{"formula": "La2RhNiB2N2", "sg": "P-4m2", "xc": "PBEsol", "V/N [Å³/atom]": 13}